Computed values

Cd4S2SeTe (I-4) was studied in rSCAN, where its directionally averaged hole effective mass (harmonic mean) equals 0.291 m₀.
Within HLE17, Ba2CdTe2F2 (P-4m2, no. 115) (remark: doubtful) is found to have a directionally averaged hole effective mass (harmonic mean) of 0.978 m₀.
Within BEEF-vdW, LuInV2O8 (I-4, no. 82) (remark: doubtful) is found to have a directionally averaged hole effective mass (harmonic mean) of 2.644 m₀.
Zn3Mg3Se5Te (P3m1, no. 156) was studied in r2SCAN+SOC, where its directionally averaged hole effective mass (harmonic mean) equals 0.450 m₀.